Simulation summary

Crystal & System & Method & Remark & ΔE$_{ads}$ relative to the clean surface (positive = weaker adsorption) [eV] \\
\hline
NH$_{3}$ on Mo(110) at an initial Cp coverage of 2.3 nm⁻² & 1.75 nm² cell & r2SCAN+rVV10//rev-vdW-DF2 & the same calculation in rev-vdW-DF2 missed its lab check on clean surfaces; the clean surface's cell may differ in width & 0.32 \\
RuO$_{4}$ adsorbed on Ru(0001) with a precoverage of 5.9 CO nm⁻² & 1.02 nm² cell & r2SCAN+rVV10//rev-vdW-DF2 & the same calculation in rev-vdW-DF2 missed its lab check on clean surfaces; a pose with a barely broken bond is lower; an adsorbed state may be short-lived; it may split as it lands; a ligand has nearly left the adsorbed molecule; it binds differently on the clean surface & 2.16 \\